First-principles data

| compound | system | functional | remark | infrared intensity (per cell, field normal to the surface) [km/mol] |
|---|---|---|---|---|
| α-cristobalite SiO2(101) with 4.9 single silanols per nm² | band of the antisymmetric C-H stretch of CH3 bonded to Si (6 modes per cell) at the reacting site before the step O-SiMe3* + Al2Me6 → O-Al2Me5* + SiMe4 (earlier: SiMe3(NMe2) binds at O-H and loses NMe2 as HNMe2), 1.6 nm² cell | rev-vdW-DF2 | not checked against measurements | 14 |